Crystal, Space group, System, Functional, Remark, Result
trigonal BAl₂N₂As, P3m1, -, SevenNet-0 (machine-learned potential), -, volume 12 Å³/atom
ScSe3, Cmcm, -, SOGGA, -, density of states within about 0.2 eV of the Fermi level 0.199 states/eV per atom
trigonal ScCsSe₂O₈, P3̄m1, -, r2SCAN, doubtful: two programs disagree under PBEsol, hole mass (harmonic mean over directions) 2.915 m_e
PdPtCu2O4, P2/m, -1% uniaxial strain along [001], r2SCAN, doubtful, energy relative to the unstrained cell 1.045 meV/atom